With rev-vdW-DF2, we obtain for H_ad on free-standing ML MoSi₂N₄ (remark: depends on the cell's size; one charge is never the lowest in HSE06 (negative U); such values missed their lab check) a (0/-) acceptor level above the valence band of 0.62 eV, a (0/-) acceptor level below the conduction band of 1.14 eV and a vacuum-aligned ε(0/-1) of -4.96 eV.
Calculations on a single Co atom adsorbed on the bare Ta-terminated θ-TaN(0001) surface (adsorption only, no surface reaction) with RPBE (remark: the same calculation in r2SCAN+rVV10 missed its lab check) yield a single-atom adsorption strength relative to the gas-phase atom (higher = more strongly bound) of 4.43 eV.
With transition-state theory on optB88-vdW//r2SCAN+rVV10, we obtain for tricarbonyl(trimethylenemethane)ruthenium adsorbed on a full inhibitor layer of (dimethylamino)trimethylsilane (bound by SiMe3(NMe2) + H* → SiC3H9* + C2H7N; 3.4 per nm²), less one molecule per cell, on a-InGaZnO₄ with a surface OH coverage of 6.9 per nm² (in-plane cell area 1.16 nm², pressure of the gas 10 Pa) (remark: not checked against measurements; one patch of a glass that a learned potential made; the slab has a lower form; with estimated vibrations) a log10 of the equilibrium fractional coverage by the intact molecule at 250 °C, ignoring reactions of -7.2.
Calculations on C on O's site next to Hf on Si's site in alpha-quartz SiO2 (P3221) (charge +1, C1 symmetry) with RPBE at r2SCAN's lattice yield a carbon–oxygen bond distance in the defect center of 1.372 Å.
With r2SCAN+rVV10, we obtain for Br2 adsorbed on Ru(0001), with a full layer of H in fcc hollows (coverage 0.99 per nm², reacted: split into 2 × Br (on Ru), 1 Br-Br bond opened) (remark: not checked against measurements; other products may be lower) a reactive adsorption energy from the gas (negative if exothermic) of -1.90 eV.
With scalar-relativistic CCSD(T), we obtain for an isolated pair of neutral Li and V atoms (lowest electronic state found, classical scattering by the repulsive part of the potential, by centre-of-mass energy) (remark: not checked against measurements; less sure, as one determinant describes the pair poorly) a MTCS at 100 eV of 1.55 Å², a MTCS at 300 eV of 0.741 Å², a MTCS at 1000 eV of 0.295 Å² and a MTCS at 3000 eV of 0.106 Å².
With DFT-PBEsol, we obtain for rutile TiO₂ ((110) film strained 50% of the way to the lattice of RuO2, space group Cmm2, the ideal rutile cell's axes a ≤ b) (remark: not checked against measurements; functionals disagree on how polar it is; undoped rutile TiO2 comes out much too soft) a mean Ti polar displacement ⟨ua⟩ of 0.000 Å, an average polar displacement of Ti along b of 0.000 Å and a mean Ti polar displacement along the c axis of 0.106 Å.
With DFT-r2SCAN, we obtain for a Zn atom (bonded to 4 O at 1.91 to 2.23 Å) in amorphous In-Ga-Zn-O (In:Ga:Zn = 1:1:4) (quenched structure 4, no defects) (remark: such values missed their lab check; a learned potential made the glass) a C_Q(⁶⁷Zn) of 29.8 MHz and an electric-field-gradient (EFG) asymmetry η of 0.14.
Calculations on B2* dissociation into 2 B* on the Si-terminated (112) surface of tetragonal WSi₂ with r2SCAN+rVV10//rev-vdW-DF2 (remark: not checked against measurements; an adsorbed atom has sunk below the surface) yield a ΔE of reaction with adsorbates at infinite separation of 0.39 eV.
Calculations on electron-impact dissociative attachment of BBr₂ gas forming BBr and Br⁻ with r2SCAN-D4//ωB97X-D3(BJ) (remark: not checked against measurements) yield a thermochemical threshold at 0 K of -0.10 eV.
Calculations on the exchange of a host Cu atom with a neighboring Cu vacancy in copper (Cu) (Fm-3m) (2.53 Å hop along (0, 0.5, 0.5) in fractional coordinates) with r2SCAN + a wind-force scattering model (remark: this method missed its lab check) yield a wind effective valence times resistivity, K, with the current parallel to the atomic jump (negative sign for a wind force along the electron flow) of -54 μΩ-cm.
Calculations on an O vacancy near the interface of Hf₀.₅Zr₀.₅O₂/SiO₂ on Si(001) (1.7 Å into the amorphous Hf0.5Zr0.5O2 from interface 2, the first interface of SiO2 with Hf0.5Zr0.5O2, total charge +1, reaction: H in the O vacancy → the vacancy + H on a nearby anion) with HISS (remark: one path at one site in one model; not checked against measurements) yield a forward reaction barrier of 2.19 eV, a reverse barrier of 0.39 eV and an energy of reaction (final minus initial state) of 1.80 eV.
Calculations on a Zn atom (neighbours O at 1.99, 1.99, 2.07, 2.16 and 2.43 Å; nearest metal Ga at 2.75 Å) in amorphous In-Ga-Zn oxide (In:Ga:Zn = 2:2:1) (defect-free, quenched sample 6) with HSE06 ΔSCF on r2SCAN geometries (remark: not checked against measurements; a learned potential made the glass) yield an EB(Zn 2p) − ⟨EB(Zn 2p, defect-free film)⟩ of 0.16 eV.
With B3LYP-D4/C-PCM with 12 explicit outer waters, we obtain for [MoF₃(OH)₃]²⁻(aq) (triplet state, octahedral geometry) (remark: a species may have a lower form) an average first-shell Mo–F distance of 2.046 Å, a mean Mo–OH bond distance of 1.986 Å, a number of hydrogen bonds donated to outer-sphere water molecules of 3 and a number of solute–outer water hydrogen bonds with the solute as acceptor of 9.
With r2SCAN-D4//ωB97X-D3(BJ), we obtain for the gas-phase dissociative ionization e⁻ + nBuNH2 → nBu⁺ (rearranged) + NH2 + 2 e⁻ (parent molecule: butylamine) a thermochemical threshold at 0 K of 10.35 eV.
With DFT-PBEsol, we obtain for H-phase Ti₂AlC (remark: not checked against measurements) a squared Drude plasma frequency (ħω_p)² along a of 19.6 eV² and a square of the intraband plasma energy along the c axis of 4.38 eV².
With transition-state theory on optB88-vdW//r2SCAN+rVV10, we obtain for the reaction Ru(EtCp)2 → C14H17Ru* + H* (by C-H scission; Ru(EtCp)2 = bis(ethylcyclopentadienyl)ruthenium) at a full inhibitor layer of aniline (bound by aniline → C6H6N* + ½ H2; 2.0 per nm²), less one molecule per cell, on bare Co(0001) (1.47 nm² cell, gas at 10 Pa) (remark: not checked against measurements; an unconfirmed saddle; assumes that the H is carried off; with estimated vibrations) a lg(r_net / s⁻¹) per site, competing pathways excluded, T = 150 °C of 4.2, a lg(r_net / s⁻¹) per site, competing pathways excluded, T = 250 °C of 4.1 and a lg(r_net / s⁻¹) per site, competing pathways excluded, T = 350 °C of 4.0.
Calculations on the gas-phase reaction GaMe2(OPh) → GaMe2 + OPh with ωB97M(2)//PBE0-D3(BJ) (remark: not checked against measurements) yield a bond strength as the dissociation enthalpy at T = 298 K of 349.1 kJ mol⁻¹.
Calculations on Mg₂Rh₅GeB₂ (P4/mbm) (r2SCAN-optimized geometry) with r2SCAN+SOC + Boltzmann transport with a constant mean free path (remark: the same calculation in r2SCAN missed its lab check) yield an initial slope dρ_H/dB of the ordinary Hall resistivity for B ∥ a at 295 K (negative if electron-like) of 11.4 ×10⁻¹⁰ m³/C, a weak-field ordinary Hall constant at 295 K for a c-axis field (positive if hole-like) of 10.2 ×10⁻¹⁰ m³/C and an ordinary RH at 295 K (low-field limit, directional average, negative if electron-like) of 11.0 ×10⁻¹⁰ m³/C.
Calculations on gaseous GaF(NH2) (name: amidofluorogallium) with ωB97X-D3(BJ) yield a Ga Hirshfeld charge of 0.47 e, a F Hirshfeld charge of -0.33 e, a q_Hirshfeld(NH2 ligand) of -0.14 e, a Hirshfeld spin density on Ga of 0.78, a Hirshfeld spin density on F of 0.08 and a Hirshfeld spin population of the amido group of 0.14.
Calculations on interstitial H next to interstitial H in alpha-Al2O3 (R-3c) (charge 0, Ci symmetry, local vibrational mode: the highest of 5, mainly a stretch of H-H) with DFT-r2SCAN yield a 1D anharmonic fundamental frequency along this mode of 4543 cm⁻¹, an anharmonic v = 0 → 2 transition wavenumber of 8891 cm⁻¹, a ν_anh(0→1) with D replacing both H of 3255 cm⁻¹, an anharmonicity-corrected H/D isotopic wavenumber ratio of 1.396 and a relative anharmonic shift from the harmonic wavenumber of -4.2 %.
With scalar-relativistic MP2, we obtain for an isolated neutral As–Y atom pair (pair energy minus the sum of the isolated-atom energies, lowest state found) (remark: not checked against measurements) an interaction energy ΔE_int at 0.4 Å of 3854.2 eV, an interaction energy ΔE_int at 0.45 Å of 2757.1 eV, an interaction energy ΔE_int at 0.5 Å of 2043.5 eV, an interaction energy ΔE_int at 0.6 Å of 1112.0 eV, an interaction energy ΔE_int at 0.7 Å of 626.0 eV and an interaction energy ΔE_int at 0.8 Å of 379.2 eV.
Calculations on the reaction CoCp(CO)2(g) + 2 SiH4(g) → CoSi2(s) + 5/2 C2H2(g) + 2 CO(g) + 4 H2(g) with r2SCAN+rVV10//rev-vdW-DF2 (remark: this method missed its lab check, putting depositions too far uphill) yield an electronic energy change of the reaction, ΔE of 5.57 eV, a Gibbs free energy of reaction at 200 °C and 1 bar partial pressure of each gas of 1.58 eV, a Gibbs free energy of reaction at 300 °C and 1 bar partial pressure of each gas of 0.84 eV and a Gibbs free energy of reaction at 400 °C and 1 bar partial pressure of each gas of 0.09 eV.
With rev-vdW-DF2, we obtain for P at a subsurface interstitial site of Rh(110) (areal phosphorus concentration 1.6 nm⁻², lowest-energy configuration with the atom 2.15–4.3 Å below the surface) (remark: metastable, as a structure with a displaced host atom lies lower) a z(P) − z(top atoms of clean surface) of -3.78 Å, a P–Rh nearest-neighbour distance of 2.15 Å and a Bader net atomic charge Q(P) of 0.58 e.